compound	space group	system	method	result	experiment
Ho5Ni3Si	Pnma	-	a learned potential, on a structure that the potential relaxed and DFT didn't	equilibrium volume V_0 from ML force field relaxation only (no DFT relaxation) 20.98 Å³/atom; E_f (MLIP energy and geometry, not DFT-relaxed) -0.479 eV atom⁻¹; energy relative to competing phases from a machine-learning potential, on a geometry optimized with the potential but not with DFT 44 meV atom⁻¹	-
U2BeSi	No. 31	-	r2SCAN	calculated density 11.90 g/cm³; atomisation energy per atom 5.02 eV atom⁻¹; total density of states (TDOS) at E_F 0.87 per eV per atom	-
Cs2BaVI6	No. 14	-	PBE	calculated E_g^dir 1.24 eV	-
MgMo3S4	No. 2	-	r2SCAN	G 50 GPa; elastic modulus 127 GPa	-
Zr2FeH5	I4/m	-	r2SCAN	calculated density 5.80 g/cm³; signed distance to the hull of all other phases (positive above) 58 meV atom⁻¹; atomisation energy per atom 3.88 eV atom⁻¹; total density of states (TDOS) at E_F 0.29 per eV per atom	-
ordered RaZr0.5Ti0.5O3	No. 25	-	r2SCANh	formation energy per atom -3.4 eV atom⁻¹	-
Cr3TeO8	No. 71	-	r2SCAN+U	calculated density 5.58 g/cm³	-
ordered KSn0.5Si0.5	No. 15	-	r2SCAN	calculated density 2.62 g/cm³; atomisation energy per atom 2.62 eV atom⁻¹	-
Sr2CeZrO6	No. 14	temperature: 2400	PET-OMat corrected by r2SCAN+U, by classical dynamics at 300 K	α_L(300 K) from MD with a DFT-corrected MLIP 10.1 ppm/K	-
double perovskite Cs2BiInBr6	No. 225	-	vdW-DF-cx	calculated bandgap 0.5 eV	-
monoclinic TcO2	-	-	r2SCAN	calculated density 6.67 g/cm³; signed distance to the hull of all other phases (positive above) -233 meV atom⁻¹; atomisation energy per atom 5.65 eV atom⁻¹	density 6.9 g/cm³
TlGeCl3	No. 160	-	HSE06	calculated bandgap 5.0 eV	-
Na3Os2O7	No. 139	-	r2SCAN	net magnetic moment μ 0.0 Bohr magnetons per atom	-
KGaRu2O6	No. 12	-	r2SCAN+rVV10	formation energy per atom -1.5 eV atom⁻¹	-
TaNiB	No. 189	-	r2SCAN	G 148.5 GPa; elastic modulus 380 GPa	-
K3VO4	No. 121	-	r2SCAN	calculated density 2.61 g/cm³; atomisation energy per atom 4.64 eV atom⁻¹	-